Calculated properties

Compound	Symmetry	Case	Theory	Remark	Result
HfZrSi2O8	C222	on the lattice of HfZrTi2O8	PBEsol	-	average nearest-neighbour interatomic distance 1.893 angstrom; average distance from the Si site to its 6 nearest neighbors 1.908 angstrom
WCrO6	P4mm	on the lattice of WMoO6	PBE	doubtful	average nearest-neighbour interatomic distance 1.768 angstrom; average distance from the Cr site to its 5 nearest neighbors 1.804 angstrom